| crystal | space group | method | remark | maximum zone-center phonon frequency (no LO-TO splitting) [1/cm] |
|---|---|---|---|---|
| CaY2SnO6 | R3 | DFT (r2SCAN) | without LO-TO splitting | 602 |